cubic Rh$_{4}$Cu$_{3}$CaO$_{12}$ in Im-3; r2SCAN; Ca 3d partial density of states at the Fermi level per eV per Ca atom: 0.010; Cu 3d partial density of states at the Fermi level per eV per Cu atom: 0.22; Rh 4d partial density of states at the Fermi level per eV per Rh atom: 1.14; O 2p partial density of states at the Fermi level per eV per O atom: 0.34
tetragonal Ni$_{6}$CoTa in P4/mmm; r2SCAN; Ta 5d partial density of states at the Fermi level per eV per Ta atom: 0.20; Co 3d partial density of states at the Fermi level per eV per Co atom: 1.49; Ni 3d partial density of states at the Fermi level per eV per Ni atom: 0.65
monoclinic Cr$_{2}$Cs$_{3}$Se$_{4}$ in C2/c; r2SCAN+rVV10; Cr 3d partial density of states at the Fermi level per eV per Cr atom: 0.51; Se 4p partial density of states at the Fermi level per eV per Se atom: 0.21
tetragonal Ru$_{5}$MoNb$_{2}$B$_{2}$ in P4/mbm; r2SCAN; Nb 4d partial density of states at the Fermi level per eV per Nb atom: 0.39; Mo 4d partial density of states at the Fermi level per eV per Mo atom: 0.73; Ru 4d partial density of states at the Fermi level per eV per Ru atom: 0.22; B 2p partial density of states at the Fermi level per eV per B atom: 0.030
rhombohedral Zn$_{15}$Ni$_{2}$Ca$_{2}$ in R-3m; r2SCAN; Ca 3d partial density of states at the Fermi level per eV per Ca atom: 0.54; Ni 3d partial density of states at the Fermi level per eV per Ni atom: 0.56; Zn 3d partial density of states at the Fermi level per eV per Zn atom: 0.007
Y12ZrIn3 in P4/mmm; r2SCAN; Y 4d partial density of states at the Fermi level per eV per Y atom: 0.83; Zr 4d partial density of states at the Fermi level per eV per Zr atom: 1.04; In 5s partial density of states at the Fermi level per eV per In atom: 0.012; In 5p partial density of states at the Fermi level per eV per In atom: 0.25
tetragonal Pd$_{9}$VSb$_{2}$ in P4/mmm; r2SCAN; V 3d partial density of states at the Fermi level per eV per V atom: 1.83; Pd 4d partial density of states at the Fermi level per eV per Pd atom: 0.40; Sb 5s partial density of states at the Fermi level per eV per Sb atom: 0.036; Sb 5p partial density of states at the Fermi level per eV per Sb atom: 0.76
monoclinic CuNi$_{4}$N in C2/c; r2SCAN; Ni 3d partial density of states at the Fermi level per eV per Ni atom: 0.61; Cu 3d partial density of states at the Fermi level per eV per Cu atom: 0.20; N 2p partial density of states at the Fermi level per eV per N atom: 0.26